DFT results

| compound | symmetry | system | functional | result |
|---|---|---|---|---|
| CaMgCu | P31m | neutral Mg vacancy, 27-atom cell, from the pure elements | PET-OMat-S (machine-learned potential) | formation energy 0.95 eV |
| CsAlSe2 (100) | C2/c | 10.6 Å film | DFT (LDA) | valence band maximum below the vacuum level 4.86 eV |
| TiS2 (titanium disulfide) | P42/mnm | - | optB86b-vdW+SOC | average DOS within approximately ±0.4 eV of the Fermi level 0.217 states/eV per atom |
| Ca2PdZn4Si3 | P-4m2 | zinc-site aluminum (Al_Zn) (site 1 of 3), 1 in 12 | SevenNet-l3i5 (machine-learned potential) | energy of substitution -0.21 eV |
| Hf3VSe6Te2 | Pm | - | r²SCAN+D3(BJ) | mean interlayer spacing ⟨d⟩ 6.359 Å |
| GaAl2B2N5 (010) | Imm2 | 7.1 Å film | sX-LDA | theoretical band gap E_g 2.44 eV |
| Rb2KOCl (100) | Cmcm | 8.2 Å film | DFT-HSE06 | CBM depth below vacuum 1.14 eV |
| YRhPdZn (110) | F-43m | 6.8 Å film | DFT-HSE06 | theoretical band gap E_g 0.00 eV |